DFT results

Experiment gives Mg3Sb2 (α, P-3m1) a band gap of 0.82 eV (298 K). HSE gives trimagnesium diantimonide [I4̄2d] a calculated energy gap of 1.7 eV.
r2SCAN+rVV10 gives MgTe [F-43m] a modulus of elasticity in shear of 13 GPa and a Young's modulus of 36 GPa.
r²SCAN predicts that Co3NiSi8 [Pm-3m] has a ρ of 5.07 g/cc, a formation energy with respect to competing phases of -10 meV/atom, a cohesive energy (E_coh) of 5.10 eV per atom and a density of states at the Fermi energy of 0.26 per eV per atom.
r2SCAN+rVV10 gives LiPo₄Te₃ [Pbam] a ρ of 7.62 g/cc, a formation energy with respect to competing phases of 27 meV/atom, a cohesive energy (E_coh) of 2.55 eV per atom and a density of states at the Fermi energy of 0.31 per eV per atom.
Measurements on SiC (P63mc) find a band gap of 3.3 eV (2H, indirect). HSE gives 2H-carborundum [P6₃mc] a calculated energy gap of 3.2 eV.
r²SCAN predicts that Mo₉Si₇ [I4̄2m] has a magnetic moment of 0.0 μB per atom.
r²SCAN gives Zn₃TiSn₂N₆ [Pmc2₁] a ρ of 6.06 g/cc, a formation energy with respect to competing phases of 11 meV/atom and a cohesive energy (E_coh) of 4.10 eV per atom.
Boltzmann equation in r2SCAN+rVV10 predicts that Sn₂GeTe₃ [Pnma] has a proportion of κL due to wave-like phonon tunnelling at room temperature (Boltzmann equation, r2SCAN) of 11.85 %, a highest-to-lowest directional ratio of lattice thermal conductivity κl at room temperature obtained by solving the BTE with r2SCAN force constants of 2.75, a r2SCAN BTE phonon thermal conductivity κph in the direction of poorest heat conduction at room temperature of 0.58 W/mK, a mean fractional phonon linewidth at room temperature from r²SCAN Boltzmann transport calculations of 1.67 % and a lattice thermal conductivity (κxx + κyy + κzz)/3 at room temperature (r2SCAN, BTE) of 1.04 W/mK.
Boltzmann equation in r2SCAN gives CrRh₃O₆ [Pc] (remark: without scattering by spins) a highest-to-lowest directional ratio of lattice thermal conductivity κl at room temperature obtained by solving the BTE with r2SCAN force constants of 1.20, a r2SCAN BTE phonon thermal conductivity κph in the direction of poorest heat conduction at room temperature of 34.96 W/mK and a lattice thermal conductivity (κxx + κyy + κzz)/3 at room temperature in r2SCAN of 39.2 W/mK.
r2SCAN, quasi-harmonic to first order predicts that Ta₄Rh₂C [Fd3̄m] has an average linear CTE at room temperature (r2SCAN) of 6.8 ppm/°C, a r²SCAN mean coefficient of linear thermal expansion (CLTE) between 300 and 1000 K of 7.3 ppm/°C, a mode-averaged Grüneisen parameter at room temperature calculated with the r²SCAN functional of 2.12 and a thermal pressure coefficient αK_T at room temperature calculated with r²SCAN of 5.39 MPa/K.
r2SCAN+rVV10 gives 3R-molybdenum(IV) telluride(011̄5) surface [R3m] (remark: may be polar) a surface energy σ of 0.8 J/m^2.
HSE predicts that Be₄Se₃S [P4̄3m] has a magnetic moment of 0.0 μB per atom.
r²SCAN predicts that Be₅Te₄S [I4̄] has a modulus of elasticity in shear of 47 GPa and a Young's modulus of 113 GPa.
HISS predicts that ZnAl₂SiN₄ [Pmn2₁] has a calculated HISS band gap of 6.17 eV and a calculated excess of the smallest direct bandgap over the fundamental bandgap at the HISS level of 0.14 eV.
GGA-PBEsol gives V₂CrFe [Fm3̄m] a lowest principal resistivity ρ_min at room temperature (phonon scattering only) of 13.74 μΩ-cm, a ρ_max/ρ_min over crystal directions of 1.00, a phonon-limited electrical resistivity at 77 K from the Ziman formula of 1.12 μΩ-cm, a phonon-limited TCR at room temperature of 0.408 % per K, a Drude relaxation time at room temperature of 23.8 fs and a ħω_p (PBEsol) of 3.87 eV.
r²SCAN gives Na₂InIrS₄ [P4₁22] a magnetic moment of 0.0 μB per atom.